Calculated properties

Crystal, Symmetry, Case, Theory, Remark, Result
PtTa2Se6, -, "neutral selenium-site vacancy (site 1 of 3) in a sheet, 27-atom host supercell, chemical potentials taken from the elemental phases", r2SCAN+D3(BJ)-ATM, doubtful: it includes the strain energy of another functional's geometry, E_f 2.9 eV
Nb3W2Mo2, R-3m, -, PET-OMAD-S (machine-learned potential), -, GH 72.94 GPa; aggregate Young's modulus Y (VRH) 197.1 GPa; elastic constant C11 313.8 GPa; elastic constant C12 170.4 GPa; elastic constant C13 179.6 GPa; elastic constant C33 301.9 GPa
ZrAu3, Pmmn, "(100) surface plane, d_slab = 7.2 Å", HISS+SOC, -, work function φ 4.6 eV
CoNi4, I4/m, -, MEAM (force field), -, "elastic constant C44 127.2 GPa; Hill-averaged Poisson ratio 0.294; speed of sound (longitudinal, polycrystalline) 5.977 km/s; polycrystalline transverse sound velocity 3.227 km/s; θD from elastic constants 482.5 K"